DFT results

* Mg2VO3 (P-3m1): the RPA on the spins' coupling (on r2SCAN+U's orbitals) lead of parallel spins by the RPA -258 meV per magnetic atom